According to HSE06-D3(BJ)//r2SCAN+rVV10, the reaction O-[C3H9Si]* + MoCl5 → O-MoCl4* + [C3H9Si]Cl at a full inhibitor layer of (dimethylamino)trimethylsilane (bound by SiMe3(NMe2) + H* → SiC3H9* + C2H7N; 2.5 per nm²) on α-cristobalite SiO2(101) with 4.9 single silanols per nm² (1.63 nm² cell) (remark: not checked against measurements; a higher saddle may lie on the way) has an energy of the transition state with respect to the separated reactants of 2.61 eV and a barrier height measured from the adsorbed state of 3.21 eV.

At the optB88-vdW//r2SCAN+rVV10 level, the reaction Ru(EtCp)2 → C14H17Ru* + H* (by C-H scission; Ru(EtCp)2 = bis(ethylcyclopentadienyl)ruthenium) at a full inhibitor layer of butylsilane (bound by SiH3(nBu) → SiC4H11* + ½ H2; 6.1 per nm²) on Cu(111) (clean surface) (1.48 nm² supercell) (remark: not checked against measurements; a surface atom is drawn up, over an unknown barrier; from a constrained structure, not a true saddle) shows an energy of the transition state with respect to the separated reactants of 4.14 eV, a barrier height measured from the adsorbed state of 4.82 eV and a ΔE‡ shift of the TS level by the inhibitor (inhibited − uninhibited, best site on each) of 3.96 eV.

According to HSE06-D3(BJ)//r2SCAN+rVV10, the reaction O-[C3H9Si]* + MoO2Cl2 → O-MoO2Cl* + [C3H9Si]Cl at a full inhibitor layer of (dimethylamino)trimethylsilane (bound by SiMe3(NMe2) + H* → SiC3H9* + C2H7N; 2.3 per nm²) on hydroxylated rutile SnO2(110) (4.7 terminal and 4.7 bridging OH per nm²) (1.29 nm² supercell) (remark: not checked against measurements; an unconfirmed saddle; sensitive to the slab's thickness) has an energy of the transition state with respect to the separated reactants of 1.84 eV and a barrier height measured from the adsorbed state of 2.30 eV.

According to r2SCAN+rVV10, the reaction SiH3(NiPr2) → SiH2(NiPr2)* + H* (SiH3(NiPr2) = (diisopropylamino)silane) at a full inhibitor layer of aniline (bound by aniline → C6H6N* + ½ H2; 2.7 per nm²) on W(110) (clean surface) (1.48 nm² supercell) (remark: not checked against measurements; a higher saddle may lie on the way; an unconfirmed saddle) has an energy of the transition state with respect to the separated reactants of -1.68 eV and a barrier height measured from the adsorbed state of 0.13 eV.

At the r2SCAN+rVV10 level, the reaction MoO2Cl2 → MoOCl2* + O* at a full inhibitor layer of aniline (bound by aniline → C6H6N* + ½ H2; 3.9 per nm²) on Mo(110), with half a layer of O in threefold hollows (2×1) (1.82 nm² cell) (remark: not checked against measurements; the top may be a constrained point on the way into the layer) shows an energy of the transition state with respect to the separated reactants of 0.47 eV and a ΔE‡ shift of the TS level by the inhibitor (inhibited − uninhibited, best site on each) of 2.66 eV.

According to r2SCAN+rVV10, the reaction [CH3S]* + HfCl4 → Cl* + [CH3S]HfCl3 at a full inhibitor layer of methanethiol (bound by MeSH + OH* → CH3S* + H2O; 3.3 per nm²) on a-HfO2 with a surface OH coverage of 6.7 per nm² (1.19 nm² supercell) (remark: not checked against measurements; from a constrained structure, not a true saddle; one patch of a glass that a learned potential made; the constraint may raise the top; the products lie above the transition state) has an energy of the transition state with respect to the separated reactants of -0.53 eV.

At the r2SCAN+rVV10 level, the reaction C3H8N* + H2O → NMe3 + OH* at a full inhibitor layer of trimethylamine (bound by NMe3 → C3H8N* + ½ H2; 3.2 per nm²) on Ru(0001) (clean surface) (1.57 nm² supercell) (remark: this method missed its lab check on layers' densities and losses) shows an energy of the transition state with respect to the separated reactants of 0.41 eV, a ΔE, separated reactants → adsorbed products of -0.40 eV, a reaction energy from the separated reactants to the separated products of 0.58 eV, an overall energy change from isolated reactants to isolated products (with annealing of the surface) of 0.26 eV and a product desorption energy of 0.98 eV.

At the r2SCAN+rVV10 level, the reaction [C2H5O]* + Ru(tmm)(CO)3 → [C2H5O]Ru(tmm)(CO)2* + CO (Ru(tmm)(CO)3 = tricarbonyl(trimethylenemethane)ruthenium) at a full inhibitor layer of ethanol (bound by EtOH + OH* → C2H5O* + H2O; 5.7 per nm²) on native oxide of Co metal (wurtzite CoO(0001) model, 5.7 bridging OH groups per nm²) (1.40 nm² supercell) (remark: not checked against measurements; from a constrained structure, not a true saddle) shows an energy of the transition state with respect to the separated reactants of 3.99 eV and a barrier height measured from the adsorbed state of 4.38 eV.

At the r2SCAN+rVV10 level, the reaction [C5H7O2]* + TiCl4 → Cl* + [C5H7O2]TiCl3* at a full inhibitor layer of acetylacetone (enol) (bound by Hacac → C5H7O2* + ½ H2; 3.4 per nm²), less one molecule per cell, on clean (100) surface of TiN (1.78 nm² supercell) (remark: not checked against measurements; from a constrained structure, not a true saddle; the top may be a constrained point on the way into the layer) shows an energy of the transition state with respect to the separated reactants of -0.52 eV.

According to rev-vdW-DF2//r2SCAN+rVV10, the reaction [C9H21NO3Si]H* + Hf(NMe2)4 → [C9H21NO3Si]Hf(NMe2)3* + HNMe2 (Hf(NMe2)4 = tetrakis(dimethylamido)hafnium) at a full inhibitor layer of (3-aminopropyl)triethoxysilane (bound by APTES → SiC9H22NO3* + H*; 1.7 per nm²), less one molecule per cell, on amorphous Si3N4 with 4.3 NH2 and 4.3 NH per nm² (1.16 nm² cell) (remark: not checked against measurements; its edge-sharing tetrahedra may be unusually reactive; one patch of a glass that a learned potential made; the slab has a lower form) has an energy of the transition state with respect to the separated reactants of 0.73 eV, a barrier height measured from the adsorbed state of 1.46 eV, a ΔE, separated reactants → adsorbed products of 0.15 eV and a reaction energy from the separated reactants to the separated products of -0.14 eV.

At the ωB97M-V//r2SCAN+rVV10 level, the reaction O-H* + MoF6 → O-MoF5* + HF on GaN(0001) with 75% of the surface Ga atoms bearing OH and 25% bearing H2O (1.05 nm² supercell) (remark: r2SCAN+rVV10 missed its lab check on barriers; a higher saddle may lie on the way; the polar slab has an unscreened field; the slab has a lower form) shows an energy of the transition state with respect to the separated reactants of -0.99 eV.

According to rev-vdW-DF2//r2SCAN+rVV10, the reaction Ru(EtCp)2 → C14H17Ru* + H* (by C-H scission; Ru(EtCp)2 = bis(ethylcyclopentadienyl)ruthenium) at a full inhibitor layer of pyridine (bound by pyridine → C5H4N* + H*; 2.0 per nm²), less one molecule per cell, on a-MoO3 with 4.1 OH/nm² (Mo native oxide model) (1.46 nm² supercell) (remark: not checked against measurements; an unconfirmed saddle; its electronic state is in doubt; one patch of a glass that a learned potential made) has an energy of the transition state with respect to the separated reactants of 1.42 eV, a barrier height measured from the adsorbed state of 2.26 eV and a ΔE‡ shift of the TS level by the inhibitor (inhibited − uninhibited, best site on each) of 1.17 eV.

At the r2SCAN+rVV10 level, the reaction [C4H9S]* + Ru(tmm)(CO)3 → [C4H9S]Ru(tmm)(CO)2* + CO (Ru(tmm)(CO)3 = tricarbonyl(trimethylenemethane)ruthenium) at a full inhibitor layer of butanethiol (bound by BuSH → C4H9S* + H*; 2.5 per nm²) on clean (100) surface of TiC (1.21 nm² supercell) (remark: not checked against measurements; a spectator ligand has slipped on or left its metal; from a constrained structure, not a true saddle) shows an energy of the transition state with respect to the separated reactants of 1.17 eV and a barrier height measured from the adsorbed state of 1.80 eV.

According to r2SCAN+rVV10, the reaction N-H* + Ru(EtCp)2 → N-Ru(EtCp)* + EtCpH (Ru(EtCp)2 = bis(ethylcyclopentadienyl)ruthenium) at a full inhibitor layer of (dimethylamino)trimethylsilane (bound by SiMe3(NMe2) + H* → SiC3H9* + C2H7N; 2.5 per nm²) on amorphous Si2N2O with surface coverages of 1.7 nm⁻² for NH2, 3.4 nm⁻² for OH and 3.4 nm⁻² for NH (1.18 nm² supercell) (remark: not checked against measurements; a higher saddle may lie on the way; from a constrained structure, not a true saddle; its edge-sharing tetrahedra may be unusually reactive; one patch of a glass that a learned potential made; the slab has a lower form) has an energy of the transition state with respect to the separated reactants of 2.83 eV, a barrier height measured from the adsorbed state of 3.51 eV and a ΔE‡ shift of the TS level by the inhibitor (inhibited − uninhibited, best site on each) of 1.57 eV.

According to r2SCAN+rVV10, the reaction [C4H9O3P]H* + MoCl5 → [C4H9O3P]MoCl4* + HCl at a full inhibitor layer of butylphosphonic acid (bound by BuPO3H2 → PC4H10O3* + ½ H2; 5.2 per nm²) on bare cubic TaN(100), distorted (1.54 nm² cell) (remark: not checked against measurements; the ideal slab's distortion is peculiar to this cell) has an energy of the transition state with respect to the separated reactants of 0.46 eV, a ΔE, separated reactants → adsorbed products of 0.44 eV and a reaction energy from the separated reactants to the separated products of -0.32 eV.

At the r2SCAN+rVV10 level, the reaction MoOCl(μ-O)* + H2 → MoHO(μ-O)* + HCl on Si(100)-(2×1), with one H on each dimer atom, carrying the product of Si-H* + MoO2Cl2 → Si-MoO2Cl* + HCl (with one of its O inserted into a bond of the surface) (1.18 nm² supercell) (remark: not checked against measurements; a barrierless path may exist; a lower path may exist; a spin crossing wasn't calculated; a structure isn't fully relaxed; the precursor's own reaction is doubtful) shows an energy of the transition state with respect to the separated reactants of 1.17 eV.